| Compound | Symmetry | Theory | Remark | Result |
|---|---|---|---|---|
| WMoO6 | Pm | r2SCAN+D4 | without LO-TO splitting | ω$_{max}$(Γ) 1059 cm^-1 |
| LuSeBr | Pmmn | r2SCAN+D4 | - | heat of formation -2.09 eV atom⁻¹ |
| Li$_2$NaBN$_2$ | I4/mmm, tetragonal | HSE06 | without LO-TO splitting | ω$_{max}$(Γ) 1751 cm^-1 |
| Rb$_3$GeOS$_2$ | C2/m, monoclinic | r2SCAN+rVV10 | - | theoretical E$_{gap}$ 2.57 eV |
| AuCu3-type Pd$_3$La | - | r2SCAN, from the Fermi surface | - | average Drude plasma frequency 4.64 eV |
| In$_4$Tl$_2$Hg$_2$PtAc$_2$ | P4/mmm, tetragonal | r2SCAN | - | D$_{calc}$ 10.64 g cm⁻³; decomposition energy (negative if stable) 49 meV atom⁻¹; cohesive energy per atom 2.98 eV atom⁻¹; DOS at the Fermi level 0.47 per eV per atom |
| NaGaOSe | P63/m | r2SCAN+rVV10 | - | volume per atom 25.9 Å^3/atom |
| CuGePS | Pnma | a learned potential, which relaxed it where DFT didn't | - | average atomic volume at the MLIP-relaxed geometry 18.56 Å^3/atom; formation energy after relaxation with a machine-learned potential only -0.229 eV atom⁻¹; distance to the convex hull for the structure optimised solely with a machine-learnt potential 63 meV atom⁻¹ |
| SrLa4Ti4O15 | P321 | PBEsol | without LO-TO splitting | ω$_{max}$(Γ) 785 cm^-1 |
| HgTlLiTe$_2$ | I$\bar{4}$m2, tetragonal | r2SCAN+rVV10 | - | heat of formation -0.51 eV atom⁻¹ |
| Al3AsO6 | P-3 | r2SCAN+D4 | - | volume per atom 10.4 Å^3/atom |
| LiIO$_2$F$_2$ | Cmcm, orthorhombic | HSE06 | - | theoretical E$_{gap}$ 5.65 eV |